[RPBE ΔSCF on r2SCAN+rVV10 geometries] TaN(100) (cubic, clean, distorted), surface Ta atom (bonded to 5 N, and to C of the adsorbate; 0.4 Å below the adsorbate-free surface's top heavy atom; one of 2 alike) beside intact adsorbed W(CO)6, adsorption density 0.65 nm⁻² (remark: its lab check passed, but had no case like this; the thin slab distorts; the surface is metastable, as it has a lower form; a lower magnetic state wasn't used; the slab is probably too thin, so it may be 0.4 eV off; its calibration, in a metal, may not carry over): Ta 4f7/2 core-level binding energy relative to EF (calibrated against one experimental peak) = 23.41 eV
[RPBE ΔSCF on r2SCAN+rVV10 geometries] bare Ta(110), surface Ta atom (bonded to H and 10 Ta, and to C and Al of the adsorbate; 0.1 Å above the adsorbate-free surface's top heavy atom) beside reacted AlMe2Cl (split into C2H5Al (on Ta), H (on Ta) and Cl (on Ta)), coverage 0.81 per nm² (remark: its lab check passed, but had no case like this; other products may be lower): Ta 4f7/2 core-level binding energy relative to EF (calibrated against one experimental peak) = 22.14 eV, Ta 4f7/2 BE shift from the substrate signal = 0.58 eV